Computed values

the gas-phase reaction Si(NEtMe)(OMe)3 → SiH(OMe)3 + MeN=CHMe was studied in PBE0-D3(BJ), where its absolute wavenumber of the transition state's imaginary normal mode equals 651 1/cm, its internuclear distance of the partially broken C-H bond in the activated complex equals 1.886 Å, its internuclear distance of the partially broken Si-N bond in the activated complex equals 1.852 Å and its Si-H distance of the forming bond at the TS equals 1.679 Å.
Within PBE0-D3(BJ), the gas-phase reaction MoHCl3(thf)2 → MoCl2(thf)2 + HCl (thf: tetrahydrofuran) is found to have an absolute wavenumber of the transition state's imaginary normal mode of 638 1/cm, an internuclear distance of the partially broken Mo-H bond in the activated complex of 2.051 Å, an internuclear distance of the partially broken Mo-Cl bond in the activated complex of 2.573 Å and a Cl-H distance of the forming bond at the TS of 1.390 Å.
Within ωB97M-V, the gas-phase reaction Ti(iBu)4 → TiH(iBu)3 + Me2C=CH2 is found to have an absolute wavenumber of the transition state's imaginary normal mode of 110 1/cm, an internuclear distance of the partially broken C-H bond in the activated complex of 2.001 Å, an internuclear distance of the partially broken Ti-C bond in the activated complex of 2.412 Å and a Ti-H distance of the forming bond at the TS of 1.698 Å.
Within PBE0-D3(BJ), the gas-phase reaction BH3 + H2O → BH2(OH) + H2 is found to have an absolute wavenumber of the transition state's imaginary normal mode of 1343 1/cm, an internuclear distance of the partially broken O-H bond in the activated complex of 1.263 Å, an internuclear distance of the partially broken B-H bond in the activated complex of 1.333 Å, an interatomic distance of the forming hydrogen-hydrogen bond in the transition structure of 1.027 Å and a B-O distance of the forming bond at the TS of 1.578 Å.
Within PBE0-D3(BJ), the gas-phase reaction TiH(NMe2)3 → Ti(NMe2)2 + HNMe2 is found to have an absolute wavenumber of the transition state's imaginary normal mode of 966 1/cm, an internuclear distance of the partially broken Ti-H bond in the activated complex of 1.871 Å, an internuclear distance of the partially broken Ti-N bond in the activated complex of 1.987 Å and a N-H distance of the forming bond at the TS of 1.241 Å.
Within PBE0-D3(BJ), the gas-phase reaction Si(NEt2)4 → SiH(NEt2)3 + EtN=CHMe is found to have an absolute wavenumber of the transition state's imaginary normal mode of 558 1/cm, an internuclear distance of the partially broken C-H bond in the activated complex of 1.427 Å, an internuclear distance of the partially broken Si-N bond in the activated complex of 2.281 Å and a Si-H distance of the forming bond at the TS of 1.635 Å.
Within PBE0-D3(BJ), the gas-phase reaction Ni(MeCp)2 + H2 → Ni(MeCp)H + MeCpH is found to have an absolute wavenumber of the transition state's imaginary normal mode of 1026 1/cm, a transition-state H-H bond length (bond being broken) of 1.154 Å, an internuclear distance of the partially broken Ni-C bond in the activated complex of 3.154 Å, a C-H distance of the forming bond at the TS of 1.306 Å and a Ni-H distance of the forming bond at the TS of 1.621 Å.
Within PBE0-D3(BJ), the gas-phase reaction AsH2(OEt) → AsH3 + MeCHO is found to have an absolute wavenumber of the transition state's imaginary normal mode of 1088 1/cm, an internuclear distance of the partially broken C-H bond in the activated complex of 1.278 Å, an internuclear distance of the partially broken As-O bond in the activated complex of 2.138 Å and an As-H distance of the forming bond at the TS of 1.747 Å.
Within PBE0-D3(BJ), the gas-phase reaction Ta(NEt)(OiPr)3 → Ta(NEt)H(OiPr)2 + Me2CO is found to have an absolute wavenumber of the transition state's imaginary normal mode of 103 1/cm, an internuclear distance of the partially broken C-H bond in the activated complex of 2.152 Å, an internuclear distance of the partially broken Ta-O bond in the activated complex of 2.299 Å and a Ta-H distance of the forming bond at the TS of 1.840 Å.
Within PBE0-D3(BJ), the gas-phase reaction SiH2Me2 + HF → SiHMe2F + H2 is found to have an absolute wavenumber of the transition state's imaginary normal mode of 1040 1/cm, an internuclear distance of the partially broken F-H bond in the activated complex of 1.225 Å, an internuclear distance of the partially broken Si-H bond in the activated complex of 1.720 Å, an interatomic distance of the forming hydrogen-hydrogen bond in the transition structure of 0.948 Å and a Si-F distance of the forming bond at the TS of 2.005 Å.
Within PBE0-D3(BJ), the gas-phase reaction SiMeCl3 + NH3 → SiMeCl2(NH2) + HCl is found to have an absolute wavenumber of the transition state's imaginary normal mode of 152 1/cm, an internuclear distance of the partially broken N-H bond in the activated complex of 1.087 Å, an internuclear distance of the partially broken Si-Cl bond in the activated complex of 2.895 Å, a Cl-H distance of the forming bond at the TS of 1.834 Å and a Si-N distance of the forming bond at the TS of 1.847 Å.
the gas-phase reaction Mo(OEt)5 → Mo(OH)(OEt)4 + C2H4 was studied in PBE0-D3(BJ), where its absolute wavenumber of the transition state's imaginary normal mode equals 1192 1/cm, its internuclear distance of the partially broken C-H bond in the activated complex equals 1.247 Å, its internuclear distance of the partially broken O-C bond in the activated complex equals 2.183 Å and its O-H distance of the forming bond at the TS equals 1.525 Å.
Within PBE0-D3(BJ), the gas-phase reaction ZrCl3(O2CH) → ZrHCl3 + CO2 is found to have an absolute wavenumber of the transition state's imaginary normal mode of 269 1/cm, an internuclear distance of the partially broken C-H bond in the activated complex of 1.867 Å, an internuclear distance of the partially broken Zr-O bond in the activated complex of 2.319 Å and a Zr-H distance of the forming bond at the TS of 1.884 Å.
the gas-phase reaction Rh(hfac)3 + H2 → RhH(hfac)2 + Hhfac (hfac: hexafluoroacetylacetonato) was studied in PBE0-D3(BJ), where its absolute wavenumber of the transition state's imaginary normal mode equals 335 1/cm, its transition-state H-H bond length (bond being broken) equals 0.759 Å, its internuclear distance of the partially broken Rh-O bond in the activated complex equals 2.776 Å, its O-H distance of the forming bond at the TS equals 1.907 Å and its Rh-H distance of the forming bond at the TS equals 2.247 Å.
Within PBE0-D3(BJ), the gas-phase reaction InH2(CF3) → InH + CHF3 is found to have an absolute wavenumber of the transition state's imaginary normal mode of 1045 1/cm, an internuclear distance of the partially broken In-H bond in the activated complex of 1.698 Å, an internuclear distance of the partially broken In-C bond in the activated complex of 2.661 Å and a C-H distance of the forming bond at the TS of 1.898 Å.
Within PBE0-D3(BJ), the gas-phase reaction SeH(OiPr) → Se + iPrOH is found to have an absolute wavenumber of the transition state's imaginary normal mode of 1516 1/cm, an internuclear distance of the partially broken Se-H bond in the activated complex of 1.589 Å, an internuclear distance of the partially broken Se-O bond in the activated complex of 1.977 Å and an O-H distance of the forming bond at the TS of 1.307 Å.